compound; symmetry; system; functional; remark; energy of substitution [eV]
tetragonal CoAl3; P4/mmm; Mn substitutional on Co (MnCo), 1 out of 8; PBEsol; -; 0.90
trigonal HfTa2C3; P-3m1; Ti substitutional on Hf (TiHf), 1 out of 4; PBE; -; 0.30
orthorhombic TiNb2MoSi8; C222; In substitutional on Si (InSi) (next to 1 Mo, 3 Nb, 9 Si and 1 Ti), 1 out of 16; rev-vdW-DF2; doubtful: it includes the strain energy of another functional's geometry; 1.57
rhombohedral LiRhF6; R-3; Mo substitutional on Rh (MoRh), 1 out of 4; PBE; doubtful; -7.42
WIr3O8; Cmmm; As substituting for O (site 1 of 3), 1 in 16; PBEsol; doubtful: it includes the strain energy of another functional's geometry; 3.48
trigonal CdZnSe2; P3m1; Te substitutional on Se (TeSe) (next to 3 Cd and 1 Zn), 1 out of 16; PBEsol; -; 0.70
IrRhAl4; I4/mmm; Ni substituting for Rh, 1 in 4; PBE; -; 0.94
beta-NaFeO2-type magnesium silicon nitride; -; Cu substitutional on Mg (CuMg), 1 out of 8; PET-OMat-S+D3(BJ) (machine-learned potential); -; 3.72
hexagonal TiMoS2Se2; P-6m2; Sb substitutional on Ti (SbTi), 1 out of 4; PET-OMat-S (machine-learned potential); doubtful: it includes the strain energy of another functional's geometry; 4.21
SnSb2Te4; -; Ga substituting for Sn in a sheet, 1 in 4; RPBE; doubtful: it includes the strain energy of another functional's geometry; 0.48
rhombohedral Pb2STe; R-3m; P substitutional on S (PS), 1 out of 7; PBEsol; -; 1.49
4H-silicon carbide; -; In substitutional on Si (InSi) (site 1 of 2), +1% (0001) epitaxial strain, dopant fraction 1/16; PET-OMat-S+D3(BJ) (machine-learned potential); -; 4.16
orthorhombic Mg2CoZnO4; Pmm2; In substitutional on Co (InCo), 1 out of 4; PBEsol; -; -0.61
monoclinic BaSrIn2O5; Cc; Pb substitutional on Ba (PbBa), 1 out of 4; r2SCAN+rVV10+SOC; doubtful: it includes the strain energy of another functional's geometry; 4.51
monoclinic SnSi4C3Ge2; Cm; Ga substitutional on Si (GaSi) (site 4 of 4), 1 out of 12; PBE+D3(BJ); doubtful: it includes the strain energy of another functional's geometry; 0.19
trigonal InGa2SbBi2; P3m1; Ge substitutional on Ga (GeGa) (next to 4 Bi), 1 out of 8; PET-OMAD-S (machine-learned potential); -; 0.41
rhombohedral LiPd4AgAl2; R-3m; Ni substitutional on Ag (NiAg), 1 out of 4; PET-OMat-S (machine-learned potential); -; -0.17
orthorhombic Y2Sc3N5; Immm; Si substitutional on N (SiN) (next to 4 Sc and 2 Y), 1 out of 15; SevenNet-0 (machine-learned potential); -; 5.58
tetragonal PtPd2NiSi2; P-4m2; Al substitutional on Pt (AlPt), 1 out of 4; PET-OMat-S (machine-learned potential); -; 1.36
rhombohedral Al2PAs; R3m; Zn substitutional on Al (ZnAl) (next to 3 As and 1 P), 1 out of 16; r²SCAN; doubtful: it includes the strain energy of another functional's geometry; 1.43
rhombohedral ScInAl2S6; R3; Ga substitutional on Al (GaAl) (site 1 of 2), 1 out of 8; PET-OMat-S (machine-learned potential); -; 1.36
skutterudite LaOs4P12; -; Sb substitutional on P (SbP), 1 out of 24; PBEsol; -; 1.55
trigonal Ag5In3; P-3m1; Pt substitutional on Ag (PtAg) (site 2 of 3), 1 out of 20; PBE; doubtful; 0.19
tetragonal LiCuO; I4/mmm; Na substitutional on Li (NaLi), 1 out of 12; PBE; -; 1.01